Simulation summary

Ti2Mn2CoSn (space group P-3m1)
functional: r2SCAN
volumetric mass density: 7.10 g/cm^3
decomposition energy (negative if stable): 150 meV/atom
cohesion energy: 4.12 eV per atom
electronic density of states at the Fermi level N(E_F): 0.73 per eV per atom